Simulation summary

## elementary step BN(C(CH₃)(NCH₃))(CH₃)* → B* + Me-amd* over Ru(10-15), Me-amd: N,N'-dimethylacetamidinate
harmonic transition-state theory on rev-vdW-DF2 results
remark: this method missed its lab check on barriers
200 °C forward rate constant, log10(k/s⁻¹): 3.8
300 °C forward rate constant, log10(k/s⁻¹): 5.4
400 °C forward rate constant, log10(k/s⁻¹): 6.5
base-10 logarithm of the per-site reverse rate constant in s⁻¹ at 300 °C and unit coverages: 5.5

## the reaction NH3* → NH2* + H* on Mo(110) precovered with 12.5 CO per nm², 1.12 nm² cell
harmonic transition-state theory on RPBE//rev-vdW-DF2 results
remark: the reactant is unbound in this method, so this means little
200 °C forward rate constant, log10(k/s⁻¹): 1.0
300 °C forward rate constant, log10(k/s⁻¹): 3.1
400 °C forward rate constant, log10(k/s⁻¹): 4.6

## the reaction CH2OH* → CHOH* + H* on Rh(211)
harmonic transition-state theory on RPBE//rev-vdW-DF2 results
200 °C forward rate constant, log10(k/s⁻¹): 12.2
300 °C forward rate constant, log10(k/s⁻¹): 12.4
400 °C forward rate constant, log10(k/s⁻¹): 12.5
base-10 logarithm of the per-site reverse rate constant in s⁻¹ at 300 °C and unit coverages: 7.6

## the reaction CHCHCHC* → CHCHC* + CH* on Ni/Si-terminated NiSi(010) (axes b < a < c)
harmonic transition-state theory on r2SCAN+rVV10//rev-vdW-DF2 results
remark: the same calculation in rev-vdW-DF2 missed its lab check on barriers; the surface itself rearranges
200 °C forward rate constant, log10(k/s⁻¹): -6.1
300 °C forward rate constant, log10(k/s⁻¹): -2.7
400 °C forward rate constant, log10(k/s⁻¹): -0.4
base-10 logarithm of the per-site reverse rate constant in s⁻¹ at 300 °C and unit coverages: -3.9

## dissociation of adsorbed Sc(CH₃C(O)CHC(CH₂)O) into adsorbed Sc and adsorbed CH₃C(O)CHC(CH₂)O on Al/Sc-terminated Al₃Sc(111)
harmonic transition-state theory on r2SCAN+rVV10//rev-vdW-DF2 results
remark: the same calculation in rev-vdW-DF2 missed its lab check on barriers; the saddle has no imaginary mode on a rigid slab; DFT didn't follow the whole path
200 °C forward rate constant, log10(k/s⁻¹): -9.3
300 °C forward rate constant, log10(k/s⁻¹): -5.5
400 °C forward rate constant, log10(k/s⁻¹): -2.9
base-10 logarithm of the per-site reverse rate constant in s⁻¹ at 300 °C and unit coverages: 6.2

## bond scission of adsorbed CHCHCHCHCHCHCHCH that gives CHCHCHCHCHCHCCH* and H* on copper (111)
harmonic transition-state theory on optB88-vdW//rev-vdW-DF2 results
remark: the same calculation in rev-vdW-DF2 missed its lab check on barriers
200 °C forward rate constant, log10(k/s⁻¹): -1.6
300 °C forward rate constant, log10(k/s⁻¹): 1.1
400 °C forward rate constant, log10(k/s⁻¹): 2.9
base-10 logarithm of the per-site reverse rate constant in s⁻¹ at 300 °C and unit coverages: 4.7

## reaction H2* → 2 H* on Si-terminated C49-TiSi2(021) (axes a < c < b)
harmonic transition-state theory on r2SCAN+rVV10//rev-vdW-DF2 results
remark: the same calculation in rev-vdW-DF2 missed its lab check on barriers; DFT didn't follow the whole path
200 °C forward rate constant, log10(k/s⁻¹): 8.4
300 °C forward rate constant, log10(k/s⁻¹): 8.7
400 °C forward rate constant, log10(k/s⁻¹): 8.9
base-10 logarithm of the per-site reverse rate constant in s⁻¹ at 300 °C and unit coverages: 3.7
log10 γ at 300 °C, γ = reaction probability per gas-surface collision: -2.5

## the reaction CH3NH* → CH3N* + H* on Ir(111)
harmonic transition-state theory on r2SCAN+rVV10//rev-vdW-DF2 results
remark: the same calculation in rev-vdW-DF2 missed its lab check on barriers
200 °C forward rate constant, log10(k/s⁻¹): 5.0
300 °C forward rate constant, log10(k/s⁻¹): 6.4
400 °C forward rate constant, log10(k/s⁻¹): 7.5
base-10 logarithm of the per-site reverse rate constant in s⁻¹ at 300 °C and unit coverages: 0.8

## the reaction CF2O* → CFO* + F* on Co(0001)
harmonic transition-state theory on r2SCAN+rVV10//rev-vdW-DF2 results
remark: the same calculation in rev-vdW-DF2 missed its lab check on barriers
200 °C forward rate constant, log10(k/s⁻¹): 12.5
300 °C forward rate constant, log10(k/s⁻¹): 12.6
400 °C forward rate constant, log10(k/s⁻¹): 12.6
base-10 logarithm of the per-site reverse rate constant in s⁻¹ at 300 °C and unit coverages: 0.4
log10 γ at 300 °C, γ = reaction probability per gas-surface collision: -0.1

## the reaction CH3CH(CH3)C(CH3)CH3* → CH3C(CH3)C(CH3)CH3* + H* on Ru/Si-terminated CsCl-type RuSi(110)
harmonic transition-state theory on rev-vdW-DF2 results
remark: this method missed its lab check on barriers
200 °C forward rate constant, log10(k/s⁻¹): 12.5
300 °C forward rate constant, log10(k/s⁻¹): 12.8
400 °C forward rate constant, log10(k/s⁻¹): 13.1
base-10 logarithm of the per-site reverse rate constant in s⁻¹ at 300 °C and unit coverages: 11.8

## reaction MoHCp2* → MoH(Cp)* + (Cp)* on Si-terminated tetragonal MoSi2(112)
harmonic transition-state theory on optB88-vdW//rev-vdW-DF2 results
remark: the same calculation in rev-vdW-DF2 missed its lab check on barriers
200 °C forward rate constant, log10(k/s⁻¹): 2.6
300 °C forward rate constant, log10(k/s⁻¹): 4.4
400 °C forward rate constant, log10(k/s⁻¹): 5.7

## dissociation of adsorbed Al(CH₃)₂ClF into Al(CH₃)₂F* and Cl* on Al-terminated RuAl(100)
harmonic transition-state theory on optB88-vdW//rev-vdW-DF2 results
remark: the same calculation in rev-vdW-DF2 missed its lab check on barriers
200 °C forward rate constant, log10(k/s⁻¹): 9.5
300 °C forward rate constant, log10(k/s⁻¹): 9.8
400 °C forward rate constant, log10(k/s⁻¹): 10.0
base-10 logarithm of the per-site reverse rate constant in s⁻¹ at 300 °C and unit coverages: 11.0

## the reaction CHCCHCHCCHO* → CHCCHCHC* + HCO* on W(110)
harmonic transition-state theory on optB88-vdW//rev-vdW-DF2 results
remark: the same calculation in rev-vdW-DF2 missed its lab check on barriers
200 °C forward rate constant, log10(k/s⁻¹): 4.8
300 °C forward rate constant, log10(k/s⁻¹): 6.3
400 °C forward rate constant, log10(k/s⁻¹): 7.3
base-10 logarithm of the per-site reverse rate constant in s⁻¹ at 300 °C and unit coverages: 2.1

## ligand dissociation over Si-terminated NiSi₂(111) (*Ni(CH₃CH(CH₃)NCHCNCH(CH₃)CH₃) → *Ni + *CH₃CH(CH₃)NCHCNCH(CH₃)CH₃)
harmonic transition-state theory on RPBE//rev-vdW-DF2 results
remark: no saddle, as the path falls straight to the products
200 °C forward rate constant, log10(k/s⁻¹): 3.5
300 °C forward rate constant, log10(k/s⁻¹): 5.0
400 °C forward rate constant, log10(k/s⁻¹): 6.1
base-10 logarithm of the per-site reverse rate constant in s⁻¹ at 300 °C and unit coverages: 5.3

## reaction TaCp(CO)4* → Ta(cyclo[CCHCHCHCH])(CO)4* + H* on Al-terminated Al3Ta(110)
harmonic transition-state theory on RPBE//rev-vdW-DF2 results
remark: the reactant is unbound in this method, so this means little
200 °C forward rate constant, log10(k/s⁻¹): 4.8
300 °C forward rate constant, log10(k/s⁻¹): 6.4
400 °C forward rate constant, log10(k/s⁻¹): 7.5

## reaction NiO(EtCp)* → Ni(EtCp)* + O* on Ni(111)
harmonic transition-state theory on optB88-vdW//rev-vdW-DF2 results
remark: the same calculation in rev-vdW-DF2 missed its lab check on barriers
200 °C forward rate constant, log10(k/s⁻¹): 11.0
300 °C forward rate constant, log10(k/s⁻¹): 11.3
400 °C forward rate constant, log10(k/s⁻¹): 11.5
base-10 logarithm of the per-site reverse rate constant in s⁻¹ at 300 °C and unit coverages: 9.8

## decomposition of adsorbed Mo(NH)F to adsorbed MoF and NH over the Mo/N-terminated (001) surface of β-Mo₂N
harmonic transition-state theory on r2SCAN+rVV10//rev-vdW-DF2 results
remark: the same calculation in rev-vdW-DF2 missed its lab check on barriers; the barrier may be far too high, as the path may not begin at the reactant's lowest pose
200 °C forward rate constant, log10(k/s⁻¹): -0.2
300 °C forward rate constant, log10(k/s⁻¹): 2.3
400 °C forward rate constant, log10(k/s⁻¹): 4.0
base-10 logarithm of the per-site reverse rate constant in s⁻¹ at 300 °C and unit coverages: 7.1

## reaction SiF* + H* → HF* + Si* on Si-terminated MnP-type RhSi(011) (axes b < a < c)
harmonic transition-state theory on rev-vdW-DF2 results
remark: this method missed its lab check on barriers
log10 k_fwd (s⁻¹ per site, unit coverages) at 200 °C: -5.5
log10 k_fwd (s⁻¹ per site, unit coverages) at 300 °C: -2.2
log10 k_fwd (s⁻¹ per site, unit coverages) at 400 °C: 0.1
base-10 logarithm of the per-site reverse rate constant in s⁻¹ at 300 °C and unit coverages: 7.6

## decomposition CH₂* → CH* + H* over Al-terminated γ-TiAl(110)
harmonic transition-state theory on optB88-vdW//rev-vdW-DF2 results
remark: the same calculation in rev-vdW-DF2 missed its lab check on barriers
200 °C forward rate constant, log10(k/s⁻¹): 9.2
300 °C forward rate constant, log10(k/s⁻¹): 9.9
400 °C forward rate constant, log10(k/s⁻¹): 10.4
base-10 logarithm of the per-site reverse rate constant in s⁻¹ at 300 °C and unit coverages: 5.6

## the reaction CHCHCHCHC* → CHCHCHC* + CH* on N/Ti-terminated TiN(100)
harmonic transition-state theory on rev-vdW-DF2 results
remark: this method missed its lab check on barriers
200 °C forward rate constant, log10(k/s⁻¹): 1.3
300 °C forward rate constant, log10(k/s⁻¹): 3.3
400 °C forward rate constant, log10(k/s⁻¹): 4.6
base-10 logarithm of the per-site reverse rate constant in s⁻¹ at 300 °C and unit coverages: 10.3